DFT results

[transition-state theory on rev-vdW-DF2//r²SCAN+rVV10] clean Ir(111), reaction Ru(tmm)(CO)3 → C7H5O3Ru* + H* (by C-H scission; Ru(tmm)(CO)3 = tricarbonyl(trimethylenemethane)ruthenium), 1.02 nm² cell, gas at 10 Pa (remark: this method missed its lab check on sticking probabilities; with estimated vibrations): log10 of the reverse rate constant in s⁻¹ (250 °C) = 9.6, log10 of the reaction probability per collision (250 °C) = 0.0
[transition-state theory on rev-vdW-DF2//r²SCAN+rVV10] clean W(110), reaction Hf(NEtMe)4 → C12H31HfN4* + H* (by C-H scission; Hf(NEtMe)4 = tetrakis(ethylmethylamido)hafnium) at a full inhibitor layer of acetylacetone (enol) (bound by Hacac → C5H7O2* + ½ H2; 2.7 per nm²), less one molecule per cell,, 1.48 nm² cell, gas at 10 Pa (remark: not checked against measurements; an unconfirmed saddle; other bonds change too; with estimated vibrations): log10 of the reverse rate constant in s⁻¹ (250 °C) = 4.0
[transition-state theory on optB88-vdW//r²SCAN+rVV10] amorphous WO3 with 4.1 OH per nm² (a model of tungsten's native oxide), reaction O-H* + Ru(EtCp)2 → O-Ru(EtCp)* + EtCpH (Ru(EtCp)2 = bis(ethylcyclopentadienyl)ruthenium) at a full inhibitor layer of acetic acid (bound by AcOH + OH* → C2H3O2* + H2O; 3.4 per nm²), less one molecule per cell,, 1.46 nm² cell, gas at 10 Pa (remark: not checked against measurements; from a constrained structure, not a true saddle; one patch of a glass that a learned potential made; with estimated vibrations): log10 of the reverse rate constant in s⁻¹ (250 °C) = 11.0, log10 of the reaction probability per collision (250 °C) = -7.4
[transition-state theory on rev-vdW-DF2//r²SCAN+rVV10] clean Ru(0001), reaction Ru(chd)(CO)3 → Ru(chd)(CO)2* + CO* (Ru(chd)(CO)3 = tricarbonyl(1,3-cyclohexadiene)ruthenium) at a full inhibitor layer of trimethoxy(propyl)silane (bound by Si(nPr)(OMe)3 → SiC6H15O3* + ½ H2; 1.9 per nm²), less one molecule per cell,, 1.57 nm² cell, gas at 10 Pa (remark: not checked against measurements; an unconfirmed saddle; with estimated vibrations): log10 of the reverse rate constant in s⁻¹ (250 °C) = 8.3, log10 of the reaction probability per collision (250 °C) = 0.0